Calculated properties

[r2SCAN with HSE06 band edges] zinc-blende Ge0.5Si0.5, Ca on the Si site (Ca_Si), under the most favourable growth conditions for the dopant, Δμ_Ca = -1.65 eV and Δμ_Si = 0 eV relative to the elemental phases (remark: not converged with the cell's size; not checked against measurements): formation energy with Fermi level at valence band top (charge +1) = 3.66 eV, formation energy with Fermi level at valence band top (charge 0) = 3.90 eV, formation energy with Fermi level at valence band top (charge -1) = 4.45 eV, formation energy with Fermi level at valence band top (charge -2) = 5.17 eV, formation energy with Fermi level in mid gap = 3.90 eV
[r2SCAN with HSE06 band edges] β-carborundum, Cu on the C site (Cu_C), under the most favourable growth conditions for the dopant, Δμ_Cu = -0.1 eV and Δμ_C = -0.59 eV relative to the elemental phases (remark: a lower state may be missing; not checked against measurements): formation energy with Fermi level at valence band top (charge +1) = 4.23 eV, formation energy with Fermi level at valence band top (charge 0) = 6.05 eV
[r2SCAN with HSE06 band edges] ZnInGaO4 [R3m], Cr on Ga's site, in the growth that favours it most, with chemical potentials relative to the elements of -1.77 eV for Cr and -0.8 eV for Ga (remark: an unsure finite-size correction; not checked against measurements): formation energy with Fermi level at valence band top (charge +3) = -1.84 eV
[r2SCAN with HSE06 band edges] ordered Hf0.5Zr0.5O2 [Cmmm, orthorhombic], S on the O site (S_O), 4j position with 2 Hf + 1 Zr coordination, d_mean = 2.10 Å, in the growth limit that most favors the defect, μ_S = -0.11 eV and μ_O = -2.95 eV taking the pure elements as zero (remark: an unsure finite-size correction; the host itself is unstable; the chemical potentials are unsure; not checked against measurements): formation energy with Fermi level at valence band top (charge +6) = -9.07 eV
[r2SCAN with HSE06 band edges] monoclinic zirconium(IV) oxide [P21/c, monoclinic], Pd on the Zr site (Pd_Zr), under the most favourable growth conditions for the dopant, Δμ_Pd = -0.08 eV and Δμ_Zr = -9.04 eV relative to the elemental phases (remark: not checked against measurements): formation energy with Fermi level at valence band top (charge 0) = 1.99 eV, formation energy with Fermi level at valence band top (charge -1) = 4.47 eV, formation energy with Fermi level at valence band top (charge -2) = 6.98 eV, formation energy with Fermi level at valence band top (charge -3) = 11.21 eV, formation energy with Fermi level in mid gap = 1.77 eV
[r2SCAN+rVV10 with HSE06 band edges + a hydrogenic model with r2SCAN's band mass] alpha-tin(II) oxide, interstitial Zn (Zn_i), best-case growth conditions for incorporation, μ_Zn = -0.41 eV with the elemental standard state as zero (remark: an unsure finite-size correction; a lower state may be missing; not checked against measurements): formation energy with Fermi level at valence band top (charge +1) = 2.69 eV, formation energy with Fermi level at valence band top (charge 0) = 2.95 eV
[r2SCAN with HSE06 band edges] InAl7N8 [Cm], interstitial As, an ordered alloy, with chemical potentials relative to the elements of -0.78 eV for As (remark: a lower state may be missing; not checked against measurements): formation energy with Fermi level at valence band top (charge +1) = 5.96 eV, formation energy with Fermi level at valence band top (charge 0) = 8.23 eV, formation energy with Fermi level in mid gap = 8.22 eV
[HSE06 hybrid DFT] MgAl2O4 spinel [Fd-3m], interstitial As, with the pure elements as reservoirs (remark: a lower state may be missing; an unsure finite-size correction; not checked against measurements): formation energy with Fermi level at valence band top (charge +5) = -5.84 eV
[r2SCAN with HSE06 band edges] cubic scandium sesquioxide, Cr on the Sc site (Cr_Sc), Wyckoff 8a site with 6 O neighbours, mean distance 2.12 Å, under the most favourable growth conditions, Δμ_Cr = -4.54 eV and Δμ_Sc = -8.01 eV relative to the elemental phases (remark: not checked against measurements): formation energy with Fermi level at valence band top (charge +3) = -2.91 eV, formation energy with Fermi level at valence band top (charge +2) = -2.43 eV, formation energy with Fermi level at valence band top (charge +1) = -1.45 eV, formation energy with Fermi level at valence band top (charge 0) = 0.29 eV, formation energy with Fermi level at valence band top (charge -1) = 5.26 eV, formation energy with Fermi level in mid gap = 0.29 eV
[r2SCAN with HSE06 band edges] B-diniobium pentoxide [C2/c, monoclinic], interstitial Mg (Mg_i), best-case growth conditions for incorporation, μ_Mg = -3.52 eV with the elemental standard state as zero (remark: a lower state may be missing; not checked against measurements): formation energy with Fermi level at valence band top (charge +2) = -5.86 eV, formation energy with Fermi level at valence band top (charge +1) = -2.12 eV, formation energy with Fermi level in mid gap = -1.80 eV
[r2SCAN with HSE06 band edges] ordered Ge0.25Si0.75 [P-4m2, tetragonal], I on the Ge site (I_Ge), ordered alloy, at the chemical-potential limit that minimizes the defect formation energy, μ_I = -1.06 eV and μ_Ge = 0 eV referenced to the elements (remark: not checked against measurements): formation energy with Fermi level at valence band top (charge +2) = 4.00 eV, formation energy with Fermi level at valence band top (charge +1) = 4.26 eV, formation energy with Fermi level at valence band top (charge 0) = 5.07 eV, formation energy with Fermi level at valence band top (charge -1) = 6.22 eV, formation energy with Fermi level in mid gap = 4.72 eV
[r2SCAN with HSE06 band edges] c-boron monoarsenide, interstitial Si (Si_i), best-case growth conditions for incorporation, μ_Si = -0.33 eV with the elemental standard state as zero (remark: a lower state may be missing; not checked against measurements): formation energy with Fermi level at valence band top (charge +2) = 6.46 eV, formation energy with Fermi level at valence band top (charge +1) = 7.54 eV, formation energy with Fermi level at valence band top (charge 0) = 8.38 eV, formation energy with Fermi level at valence band top (charge -1) = 9.89 eV, formation energy with Fermi level at valence band top (charge -2) = 12.07 eV, formation energy with Fermi level in mid gap = 8.29 eV
[r2SCAN+rVV10 with HSE06 band edges] rhombohedral dibismuth tritelluride, As on the Bi site (As_Bi), under the most favourable growth conditions for the dopant, Δμ_As = 0 eV and Δμ_Bi = -0.66 eV relative to the elemental phases (remark: not checked against measurements): formation energy with Fermi level at valence band top (charge 0) = 0.19 eV, formation energy with Fermi level at valence band top (charge -2) = 2.49 eV, formation energy with Fermi level in mid gap = 0.19 eV
[r2SCAN with HSE06 band edges] zinc-blende gallium monoarsenide, interstitial Al (Al_i), best-case growth conditions for incorporation, μ_Al = -0.34 eV with the elemental standard state as zero (remark: a lower state may be missing; not checked against measurements): formation energy with Fermi level at valence band top (charge +2) = 2.12 eV
[r2SCAN with HSE06 band edges] ordered Ga0.125Al0.875N [Cm, monoclinic], Sb on the Ga site (Sb_Ga), ordered alloy, at the chemical-potential limit that minimizes the defect formation energy, μ_Sb = -0.2 eV and μ_Ga = -0.27 eV referenced to the elements (remark: an unsure finite-size correction; not checked against measurements): formation energy with Fermi level at valence band top (charge +2) = -0.97 eV, formation energy with Fermi level at valence band top (charge -4) = 26.64 eV, formation energy with Fermi level in mid gap = 4.26 eV
[r2SCAN with HSE06 band edges] α-quartz silicon(IV) oxide [P3221, trigonal], As on the O site (As_O), under the most favourable growth conditions for the dopant, Δμ_As = -0.09 eV and Δμ_O = -4.45 eV relative to the elemental phases (remark: not converged with the cell's size; not checked against measurements): formation energy with Fermi level at valence band top (charge +1) = 0.30 eV, formation energy with Fermi level at valence band top (charge 0) = 2.79 eV, formation energy with Fermi level at valence band top (charge -1) = 7.97 eV, formation energy with Fermi level in mid gap = 2.79 eV
[HSE06 hybrid DFT] ordered Sc0.125Al0.875N [Cm, monoclinic], interstitial Fe (Fe_i), ordered alloy, chemical potentials referenced to the elemental phases (remark: a lower state may be missing; a hybrid suits this metal reservoir poorly; not checked against measurements): formation energy with Fermi level at valence band top (charge -1) = 10.54 eV
[r2SCAN+rVV10 with HSE06 band edges + a polaron self-interaction correction] wurtzite cadmium(II) selenide, As on the Cd site (As_Cd), under the most favourable growth conditions for the dopant, Δμ_As = 0 eV and Δμ_Cd = -1.22 eV relative to the elemental phases (remark: not checked against measurements): formation energy with Fermi level at valence band top (charge 0) = 1.61 eV
[r2SCAN+rVV10 with HSE06 band edges + a hydrogenic model with r2SCAN's band mass] γ-InSe [R3m], I on Se's site, on the 3a site with 3 In neighbours at a mean 2.65 Å, in the growth that favours it most, with chemical potentials relative to the elements of -1.06 eV for I and -1.31 eV for Se (remark: not checked against measurements): formation energy with Fermi level at valence band top (charge 0) = 1.21 eV
[r2SCAN with HSE06 band edges] monoclinic HfO2 [P21/c], interstitial N, in the growth that favours it most, with chemical potentials relative to the elements of -1.03 eV for N (remark: a lower state may be missing; not checked against measurements): formation energy with Fermi level at valence band top (charge +3) = 0.85 eV, formation energy with Fermi level at valence band top (charge +2) = 1.66 eV, formation energy with Fermi level at valence band top (charge +1) = 3.46 eV, formation energy with Fermi level at valence band top (charge 0) = 5.80 eV, formation energy with Fermi level at valence band top (charge -1) = 8.30 eV, formation energy with Fermi level at valence band top (charge -2) = 12.55 eV
[r2SCAN with HSE06 band edges] Al7BN8 [Cm, monoclinic], interstitial O (O_i), ordered alloy, under the most favorable growth conditions for the defect, Δμ_O = -4.03 eV relative to the elemental phase (remark: a lower state may be missing; the host itself is unstable; the chemical potentials are unsure; the guest may have taken a host atom's site; not checked against measurements): formation energy with Fermi level at valence band top (charge +2) = -0.08 eV, formation energy with Fermi level at valence band top (charge +1) = 0.66 eV, formation energy with Fermi level at valence band top (charge 0) = 2.56 eV, formation energy with Fermi level in mid gap = 2.56 eV
[r2SCAN with HSE06 band edges] tetragonal magnesium difluoride, Al on the Mg site (Al_Mg), under the most favourable growth conditions for the dopant, Δμ_Al = 0 eV and Δμ_Mg = -1.19 eV relative to the elemental phases (remark: not checked against measurements): formation energy with Fermi level at valence band top (charge +1) = -6.29 eV, formation energy with Fermi level at valence band top (charge -1) = 12.22 eV, formation energy with Fermi level in mid gap = -1.55 eV
[r2SCAN+rVV10 with HSE06 band edges + a hydrogenic model with r2SCAN's band mass] zinc-blende InSb [F-43m], interstitial B, in the growth that favours it most, with chemical potentials relative to the elements of 0 eV for B (remark: an unsure finite-size correction; a lower state may be missing; not checked against measurements): formation energy with Fermi level at valence band top (charge 0) = 3.54 eV
[r2SCAN with HSE06 band edges + a hydrogenic model with r2SCAN's band mass] zinc-blende ZnSe [F-43m, cubic], La on the Zn site (La_Zn), under the most favourable growth conditions for the dopant, Δμ_La = -3.31 eV and Δμ_Zn = -0.01 eV relative to the elemental phases (remark: not converged with the cell's size; not checked against measurements): formation energy with Fermi level at valence band top (charge 0) = 2.88 eV